We ran r2SCAN+rVV10 on W3MoB4Se11S (#164) and found that its bulk modulus is 49 GPa.

When the Ti3Cu (1 1 1) surface (#223) is calculated with DFT-PBEsol, the surface energy is 2.26 J/m2.

When CaSc4O6 (#63) is calculated with DFT-r2SCAN, the volume is 11.6 Å³/atom.

We ran r2SCAN+U with the gap of HSE06, with independent particles on Ba3HfTa2Se9 (#194) (gap: HSE06, wavelength: 248, period: 100, width: 30, height: 150) and found that its film's refractive index n at 248 nm is 2.36 and its film's extinction coefficient k at 248 nm is 1.37.

We ran r2SCAN+D4 on Y2Bi2Te3 (#166) and found that its volume is 35.5 Å³/atom.

We ran r2SCAN+rVV10 on Ti3Fe5ZnSn3 (#156) and found that its net moment is 0.00 μB/atom.

We ran DFT-HSE06 on Hg2Be9Te9 (#156) and found that its calculated least direct gap is 2.30 eV.

We ran a calculation of effective masses (r2SCAN on HSE06's structure, without spin-orbit coupling) on Bi2(SeO3)2(SeO4) (#15) and found that its holes' distance to the next band at their edge is 0.09 eV.